First-principles data

In2Al3NP4 (R3m), on the lattice of Ga2Al3NP4
functional: HSE06
theoretical band gap: 0.60 eV

Ag$_{5}$Pt (C2/m)
functional: EAM (force field)
atomic volume: 16.3 Å³/atom

Fe$_{2}$ReSi$_{3}$ (Cmmm)
functional: PBEsol+SOC
density of states within about 0.2 eV of the Fermi energy: 0.673 states/eV per atom
largest single-site spin moment (m$_{max}$): 1.523 Bohr magnetons
highest atom-resolved orbital moment m$_{L}$ in absolute value: 0.038 Bohr magnetons

In$_{3}$Au$_{3}$Pt$_{3}$Cu (P3m1)
functional: LDA
density of states within about 0.2 eV of the Fermi energy: 0.365 states/eV per atom

BaPbHgO2Cl2 (Cm)
functional: DD-RSH-CAM
theoretical band gap: 5.14 eV

Re2Se3Te (P-6m2)
functional: rev-vdW-DF2
atomic volume: 21.7 Å³/atom

ZnHgBeS$_{3}$ (Imm2)
functional: HSE06
remark: doubtful: it includes the strain energy of another functional's geometry
formation energy: -0.71 eV per atom

PbZn2SnTe4 (Pmmm)
functional: PBEsol
atomic volume: 27.7 Å³/atom

AgCoTi$_{4}$ (P4/mmm)
functional: LDA
density of states within about 0.2 eV of the Fermi energy: 0.759 states/eV per atom
largest single-site spin moment (m$_{max}$): 0.000 Bohr magnetons

Te (Pm$\bar{3}$m), 6 GPa
functional: vdW-DF3-opt2
density of states within about 0.2 eV of the Fermi energy: 0.504 states/eV per atom
mean Fermi velocity ⟨v$_{F}$⟩: 16.83 10⁵ m/s

Cd$_{5}$S$_{4}$Se (I4/m), +2% axial strain along [001] at fixed cross-section
functional: HSE03
theoretical band gap: 0.75 eV

HfAg$_{2}$BaSe$_{4}$ (I222)
functional: PBEsol
lattice constant a: 6.699 Å
lattice parameter b: 7.571 Å
lattice constant c: 8.488 Å
crystal density: 6.538 g/cm3
⟨d$_{NN}$⟩: 2.627 Å

PtRu$_{2}$Zr$_{3}$ (P4/mmm)
functional: PBEsol
remark: doubtful
density of states within about 0.2 eV of the Fermi energy: 0.641 states/eV per atom

VNi5As (P4/mmm)
functional: r2SCAN
crystal density: 8.293 g/cm3
⟨d$_{NN}$⟩: 2.399 Å
lattice constant a: 3.564 Å
lattice constant c: 6.608 Å
average V-site bond length (12 nearest neighbors): 2.511 Å

Ga$_{2}$ZnW (I$\bar{4}$m2)
functional: r2SCAN
ν (Hill average): 0.237
aggregate compressional wave velocity V$_{P}$: 5.268 km s⁻¹
aggregate shear-wave velocity V$_{S}$: 3.093 km s⁻¹
θ$_{D}$^el: 416.9 K

monoclinic Y$_{2}$O$_{3}$, (010) plane strained biaxially by +4.5%, remaining dimensions unchanged
functional: HSE06
theoretical band gap: 5.42 eV
expt.: unstrained Y2O3 (Ia-3): band gap = 5.6 eV (approximate value)

cubic perovskite NbKO$_{3}$
functional: r2SCAN
absorption edge at α = 10 μm⁻¹: 2.811 eV
spectral reflectance at 589 nm: 20.14 %
n at 589 nm: 2.629
optical constant k at λ = 589 nm: 0.000
n at 193 nm: 1.432
expt.: NbKO3 (Amm2): refractive index = 2.2 (single crystal, at 633 nm)

CoPtFe$_{3}$Mn$_{3}$ (P4mm), (001) biaxial strain, ε = -0.75%
functional: BEEF-vdW
remark: doubtful
density of states within about 0.2 eV of the Fermi energy: 1.265 states/eV per atom
spin polarisation near the Fermi level: -9.26 %
largest single-site spin moment (m$_{max}$): 2.176 Bohr magnetons

NpLi$_{3}$Se$_{4}$ (Fmmm)
functional: SevenNet-l3i5 (machine-learned potential)
formation energy: -1.12 eV per atom

Mg$_{2}$PbSnSe$_{2}$Te$_{2}$ (P3m1), (0001) plane strained biaxially by -3%, remaining dimensions unchanged
functional: PBEsol
directionally averaged hole effective mass (harmonic mean): 0.529 m_0
median optical transition energy: 3.603 eV
strain-induced change in total energy: 14.93 meV atom⁻¹
avg. in-plane stress (+ = tension): -2.591 GPa

CoNi$_{6}$Si$_{7}$ (P4/mmm)
functional: r²SCAN+rVV10
density of states within about 0.4 eV of the Fermi energy: 0.335 states/eV per atom

Al$_{3}$NiNb$_{2}$ (R$\bar{3}$m)
functional: r2SCAN
density of states within about 0.2 eV of the Fermi energy: 0.567 states/eV per atom
modulus of rigidity (Hill average): 119.7 GPa
Hill Young's modulus E$_{H}$: 290.8 GPa
elastic stiffness constant C$_{11}$: 325.7 GPa
elastic stiffness constant C$_{12}$: 72.93 GPa
elastic stiffness constant C$_{13}$: 99.74 GPa

thiourea phase I (CH$_{4}$N$_{2}$S)
functional: G0W0+BSE
electron–hole binding energy of the lowest direct excitonic state: 1.660 eV
optical gap (lowest bright exciton): 5.402 eV
index of refraction at 589 nm (excitons included): 1.757

ZnFe$_{6}$Ge (P4/mmm)
functional: HSE06
remark: doubtful: it relaxed to a cell whose proportions differ from the given one's by over 8%
formation energy: -0.06 eV per atom